First-principles data

optB88-vdW//rev-vdW-DF2 gives adsorbed cyclo-CCH(O)CH$_2$CH$_2$CCHCH$_2$CH$_2$ on the (100) surface of iridium (remark: the same calculation in rev-vdW-DF2 missed its lab check; some starts fell apart, so it may be short-lived) a formation energy referenced to gas-phase H$_2$O, CH$_4$ and H$_2$ of 6.00 eV.

r2SCAN+rVV10//rev-vdW-DF2 predicts that CH$_2$(ads) on Cl-precovered Rh(111) with an Cl areal density of 6.0 × 10^14 cm⁻² (simulation cell of 1.01 nm² in the surface plane) (remark: the same calculation in rev-vdW-DF2 missed its lab check on clean surfaces; the slab's lower magnetic state isn't used) has a formation energy with CH$_4$(g) and H$_2$(g) as reference states of 1.09 eV and an adsorption energy difference from the bare surface (positive if weaker) of 0.48 eV.